Calculated properties

Crystal  System  Method  Remark  Result
amorphous HfO2 surface bearing 6.7 OH groups per nm²  (cyclopentadienyl)tris(dimethylamido)hafnium adsorbed on a full inhibitor layer of 3-hexyne (bound by hexyne + H* → C6H11*; 2.5 per nm²), less one molecule per cell,, A = 1.19 nm² per cell  transition-state theory on ωB97M-V//r2SCAN+rVV10  not checked against measurements; one patch of a glass that a learned potential made; with estimated vibrations  Arrhenius activation energy of molecular desorption (250 °C) 1.12 eV; log10 of the rate constant of molecular desorption in s⁻¹ (150 °C) 5.8; log10 of the rate constant of molecular desorption in s⁻¹ (250 °C) 8.3; log10 of the rate constant of molecular desorption in s⁻¹ (350 °C) 10.1
pair of neutral Sr and Xe atoms in vacuum  lowest state found, impact parameter b = 0, vs. Ecm  scalar-relativistic MP2  not checked against measurements  distance of closest approach (at 1000 eV) 0.706 Å; distance of closest approach (at 3000 eV) 0.4969 Å